{"formula": "AgHf2TeO8", "sg": "Cmmm", "xc": "DFT (r2SCAN)", "maximum phonon frequency [cm⁻¹]": 836, "mean vibrational frequency [cm⁻¹]": 357, "Debye characteristic temperature from the first moment of the phonon spectrum [K]": 685, "maximum phonon gap [cm⁻¹]": 0, "ZPVE [meV/atom]": 66.4, "c_v at 298 K [kJ/(kg K)]": 0.317}
{"formula": "SrCa4Te5", "sg": "I4/mmm", "xc": "r2SCAN+rVV10", "Sr RMS displacement per axis at 298 K [angstrom]": 0.101, "Ca RMS displacement per axis at 298 K [angstrom]": 0.111, "Te RMS displacement per axis at 298 K [angstrom]": 0.101}
{"formula": "rhombohedral BaGeB₂O₆", "sg": "R-3", "case": "T = 300 K", "xc": "DFT (r2SCAN)", "phonon thermal conductivity in the a direction inside one 100 nm grain [W/mK]": 5.4, "b-axis lattice thermal conductivity of a single 100 nm grain [W/mK]": 5.4, "κ_L ∥ c (within one 100 nm grain) [W/mK]": 2.0}
{"formula": "tetragonal Al₂TeS₄", "sg": "I4/m", "xc": "DFT (r2SCAN)", "lattice vibrational free energy at 50 K [meV/atom]": 46, "lattice vibrational free energy at 100 K [meV/atom]": 43, "lattice vibrational free energy at 200 K [meV/atom]": 28, "lattice vibrational free energy at 298 K [meV/atom]": 4, "lattice vibrational free energy at 600 K [meV/atom]": -109, "lattice vibrational free energy at 1000 K [meV/atom]": -317}